Simulation summary

PBE0 gives ScBr2Cl (space group P1) a calculated minimum direct band gap of 5.288 eV.
DFT-HSE06 gives triclinic Mg4Sn3GeP8 (space group P1, #1) a calculated minimum direct band gap of 2.280 eV.
DFT-HSE06 gives monoclinic Hf3ZrO8 (space group C2/m, #12) a calculated minimum direct band gap of 5.473 eV.
DFT-HSE06 gives Be3CdZn2Se6 (space group P3m1) a calculated minimum direct band gap of 2.354 eV.
DFT-HSE06 predicts that rhombohedral NaZnSH (space group R-3m, #166) has a calculated minimum direct band gap of 3.990 eV.
DFT-r2SCAN gives orthorhombic Al5P2As2Sb (space group Imm2, #44) (under 2 GPa) a calculated minimum direct band gap of 1.294 eV.
DFT-HSE06 predicts that PbGe2Te3 (space group Cm) has a calculated minimum direct band gap of 1.239 eV.
DSH predicts that orthorhombic Y4Se3SCl4 (space group Fmm2, #42) (+1.5% [100]/[001] shear strain) has a calculated minimum direct band gap of 4.270 eV.
DFT-r2SCAN predicts that orthorhombic AgAlC4P2N2 (space group Cmm2, #35) has a calculated minimum direct band gap of 3.545 eV.
r²SCAN+rVV10 predicts that monoclinic Ge3Si6C (space group Cm, #8) (uniaxial ε_[001] = +3%, ε⊥ = 0) (remark: doubtful: the gap is so narrow that the bands may be crossed or inverted) has a calculated minimum direct band gap of 0.550 eV.
QSGW gives rhombohedral Ba2AuP (space group R-3m, #166) a calculated minimum direct band gap of 1.653 eV.
DFT (LDA) predicts that tetragonal MgBeGe2P4 (space group I-4, #82) (-3.6% (001) biaxial strain, out-of-plane dimension fixed) has a calculated minimum direct band gap of 1.052 eV.